Simulation summary

Calculations on the (0001) surface of Rh2Cu2Zn3 [R-3m] (18.1 Å film) with MS-PBEl yield a calculated energy gap of 0.00 eV.

With PBEsol, we obtain for Zn_Ir in tetragonal CuAg3Co3Ir [P-4m2] (sublattice concentration 1/4) a length of lattice vector a of 3.830 Å, a unit cell dimension c of 7.289 Å, an average bond length at the dopant site (12 nearest neighbors) of 2.729 Å and a volumetric strain based on volume per atom of -0.226 %.

With HSE06, we obtain for the (11-20) trigonal ZnCd2SSe2 surface [P3m1] (4.1 Å thick film) an electron affinity (EA) of 3.41 eV.

With r2SCAN, we obtain for the (110) surface of Pd4NiAl5 [P4/mmm] (8.5 Å film) an electron work function of 4.85 eV.

With r2SCAN, we obtain for the (001) surface of NiTi [P21/m] (13.9 Å film) an average nearest-neighbor distance of 2.509 Å, a geometric slab thickness excluding atomic radii of 11.86 Å and a shortest interatomic distance of 2.502 Å.

With r2SCAN, we obtain for the (100) tetragonal Sn3FeLa surface [I4mm] (4.7 Å thick film) an electron work function of 3.93 eV.

With LDA, we obtain for the (110) surface of CsVSe3 [C2221] (12.9 Å film) (remark: doubtful: it includes the strain energy of another functional's geometry) a surface energy σ of 0.20 J/m^2.

Calculations on a neutral S vacancy (next to 4 Cd) in PbCd5S3Se3 [Cm] (36-atom cell, from the pure elements) with r2SCAN+rVV10 (remark: doubtful: it includes the strain energy of another functional's geometry) yield an E_f of 3.12 eV.

Calculations on tetragonal Co2TiSc [P4/mmm] with r2SCAN (remark: doubtful) yield a volume per atom of 14.4 A^3/atom.

With LDA, we obtain for trigonal Cu2UP2 [P-3m1] a calculated energy gap of 0.00 eV.

With HSE06, we obtain for monoclinic BiSn3In3Cu4Sb [Pm] a density of electronic states g(E) within roughly 0.4 eV on either side of the Fermi level of 0.313 states/eV per atom.

With revTPSS, we obtain for a nanosheet of Ge2O3 an electron affinity (EA) of 2.10 eV.